First-principles data

Formula  System  Theory  Remark  Effective phonon energy ħΩ in charge state +2, along the +2/+1 configuration coordinate [meV]  Reorganisation energy λ for q = +1, starting at the q = +2 equilibrium geometry [eV]  S$_{HR}$ in charge state +1, from the geometry of charge state +2  Effective phonon energy ħΩ in charge state +1, along the +2/+1 configuration coordinate [meV]  Full width at half maximum of the emission band at 0 K for electron capture at charge +2 [eV]
m-hafnium oxide  La$_\text{Hf}$–H$_\text{i}$ center, M$_{tot}$ = 2 μ_B at q = +2, M$_{tot}$ = 1 μ_B at q = +1  HISS  the same atoms are lower as another defect; such values missed their lab check  26  1.48  46  28  0.55